{"formula": "Sr2AuSbO6", "sg": "C2/m", "xc": "DFT-r2SCAN", "VRH shear modulus G [GPa]": 41.95, "Hill-averaged Young's modulus [GPa]": 112.8, "Poisson's ratio ν_H in the Hill approximation": 0.344, "longitudinal wave speed c_L in a polycrystal [km s⁻¹]": 5.076, "transverse elastic wave velocity in the polycrystal [km s⁻¹]": 2.475, "Debye characteristic temperature from elastic data [K]": 341.0}